{"formula": "trigonal tungsten molybdenum aluminum nitride (WMo2AlN4)", "sg": "P3m1, No. 156", "case": "(11-20)-oriented surface, 5.9-Å-thick slab", "xc": "r²SCAN", "valence band maximum below the vacuum level [eV]": 3.9}
{"formula": "baryte-type MnCsO4", "case": "(001)-oriented surface, 11.9-Å-thick slab", "xc": "r²SCAN", "valence band maximum below the vacuum level [eV]": 7.5}